Calculated properties

formula  theory  remark  result
Fm-3m Pt(110) on R-3c AlF3(10-14), fit 2  r²SCAN+rVV10  this method failed a lab check: work of separation  work of separation 0.555 J/m²
cubic ZnS(110)/PtO2(110) interface  r²SCAN+rVV10  -  work of separation 1.41 J/m²; shortest distance across 1.66 Å; interface dipole -2.19 eV
P63/mmc TaS2(0001) on Fm-3m Cu(111)  r²SCAN+rVV10  -  work of separation 1.65 J/m²; shortest distance across 2.21 Å; contact potential 1.20 eV
I4/mcm Mo2B(001) on F-43m GaP(110), fit 2  r²SCAN+rVV10  this method failed a lab check: work of separation  work of separation 3.57 J/m²
AlN(10-10)/Na2PtO2(011) interface  r²SCAN+rVV10  -  work of separation 1.94 J/m²; shortest distance across 1.96 Å; interface dipole 4.10 eV
K2PtCl4(100)/hexagonal CdS(10-10) interface  r²SCAN+rVV10  -  work of separation 0.251 J/m²; shortest distance across 3.14 Å; interface dipole -1.60 eV
CaHBr(001)/KNbO3(010) interface  r²SCAN+rVV10  -  work of separation 0.325 J/m²; shortest distance across 2.57 Å; interface dipole 1.58 eV
CaZrO3(100)/MgSiAs2(110) interface, fit 2  r²SCAN+rVV10  -  work of separation 1.73 J/m²; shortest distance across 1.66 Å; interface dipole -1.38 eV
Rh(100)/LaZn(100) interface, fit 3  r²SCAN+rVV10  -  work of separation 4.77 J/m²; shortest distance across 2.50 Å; contact potential 1.02 eV
La2Si2O7(001)/CaCN2(01-12) interface  r²SCAN+rVV10  -  work of separation 0.767 J/m²; shortest distance across 2.26 Å; interface dipole 0.102 eV
tetragonal PbTiO3(100)/AlInAs2(100) [zincblende (110)] interface  r²SCAN+rVV10  -  work of separation 0.973 J/m²; shortest distance across 1.81 Å; interface dipole -1.45 eV
Rb2Se3(110)/GeSe(100) interface  r²SCAN+rVV10  -  work of separation 0.270 J/m²; shortest distance across 2.92 Å; interface dipole -0.911 eV